Computed values

| Formula | Symmetry | System | Functional | Theoretical band gap [eV] |
|---|---|---|---|---|
| hexagonal Ti<sub>2</sub>Se | P6<sub>3</sub>/mmc | - | HSEsol | 0.00 |
| monoclinic MgCd<sub>2</sub>Te<sub>3</sub> | C2 | +1.5% [100]/[010] shear strain | DFT-HSE06 | 1.49 |
| In2Ga2PSb3 | P-4m2 | on the lattice of In2Al2PSb3 | DFT-HSE06 | 0.37 |
| orthorhombic MgAg<sub>2</sub>GeTe<sub>4</sub> | Ama2 | - | GW (G0W0@r2SCAN) | 0.85 |
| hexagonal EuMg<sub>5</sub> | P6/mmm | - | LDA+U | 0.00 |
| RuMo4Ni | P3m1 | at 10 GPa | SOGGA | 0.00 |
| orthorhombic BaGa<sub>2</sub>B<sub>2</sub>O<sub>7</sub> | Cmcm | - | r2SCAN+rVV10 | 4.74 |
| orthorhombic Sr<sub>2</sub>IrRhZn<sub>4</sub> | Amm2 | +3.38% [001]/[100] shear strain | MS0 | 0.00 |
| trigonal PtTl<sub>2</sub>F<sub>6</sub> | P-3m1 | - | BLYP | 2.29 |
| cubic YMgAl<sub>4</sub> | F-43m | - | DFT-HSE06 | 0.00 |
| GeBi2S2Te2 | Imm2 | - | DFT-PBEsol | 0.00 |
| triclinic C<sub>12</sub>H<sub>12</sub>N<sub>2</sub>Te<sub>2</sub> | P-1 | at 1.5 GPa | r2SCAN+D3(BJ)-ATM | 1.44 |